DFT results

When Li2PtGa (space group F-43m) is calculated with RPBE (remark: not checked against measurements), the ballistic-limit conductance per cross-sectional area, current crossing the (001) plane is 0.863 ×10¹⁵ S/m², the ballistic-limit conductance per cross-sectional area, current crossing the (110) plane is 0.816 ×10¹⁵ S/m², the ballistic-limit conductance per cross-sectional area, current crossing the (111) plane is 0.815 ×10¹⁵ S/m² and the ⟨G/A⟩ in the ballistic limit, averaged over all plane normals is 0.831 ×10¹⁵ S/m².